Computed values

cubic potassium cobalt fluoride; r²SCAN+D4 (remark: the highest polar mode's); zone-center TO phonon frequency: 445 1/cm
TbPO4 in I41/amd; PBE0 (remark: the highest polar mode's); zone-center TO phonon frequency: 1071 1/cm
aluminum antimonide; revPBE+D3; zone-center TO phonon frequency: 324 1/cm; vs measured: zone-centre TO phonon = 319 cm⁻¹ (300 K)
rock-salt europium sulfide; r²SCAN0; zone-center TO phonon frequency: 175 1/cm; vs measured: zone-centre TO phonon = 186.5 cm⁻¹ (cubic, 2 K, IR measurement)
gamma-copper(I) bromide in F-43m; r²SCAN-L; zone-center TO phonon frequency: 126 1/cm; vs measured: zone-centre TO phonon = 128 cm⁻¹ (zincblende, k = 0)
zinc-blende aluminum nitride; SCAN; zone-center TO phonon frequency: 670 1/cm; vs measured: zone-centre TO phonon = 655 cm⁻¹ (zincblende)
rock-salt KCl in Fm-3m; rev-vdW-DF2; zone-center TO phonon frequency: 147 1/cm; vs measured: zone-centre TO phonon = 142 cm⁻¹ (infrared reflectivity oscillator fit)
cubic barium zirconate in Pm-3m; vdW-DF-cx (remark: the highest polar mode's); zone-center TO phonon frequency: 511 1/cm
gallium antimonide; r²SCAN+D3; zone-center TO phonon frequency: 228 1/cm; vs measured: zone-centre TO phonon = 27.6 meV
zinc-blende boron phosphide; B3LYP; zone-center TO phonon frequency: 820 1/cm; vs measured: zone-centre TO phonon = 101.7 meV (zincblende, 300 K)
cubic lead fluoride; B3LYP; zone-center TO phonon frequency: 88.1 1/cm; vs measured: zone-centre TO phonon = 102 cm⁻¹ (fluorite, infrared-active F1u mode)
CsCl-type thallium iodide; BLYP (remark: negative for an imaginary frequency, so the structure is unstable in this method); zone-center TO phonon frequency: -25.8 1/cm; vs measured: zone-centre TO phonon = 52 cm⁻¹ (CsCl type)
orthorhombic antimony selenide; revPBE (remark: it relaxed far from the starting structure; the highest polar mode's); zone-center TO phonon frequency: 228 1/cm
Ruddlesden-Popper Sr2TiO4 in I4/mmm; r²SCAN0 (remark: the highest polar mode's); zone-center TO phonon frequency: 562 1/cm
rubidium hexafluorozirconate in P-3m1; r²SCAN+D3 (remark: the highest polar mode's); zone-center TO phonon frequency: 503 1/cm
fluorite cadmium fluoride; RPBE; zone-center TO phonon frequency: 168 1/cm; vs measured: zone-centre TO phonon = 200 cm⁻¹ (fluorite, far-IR reflectance)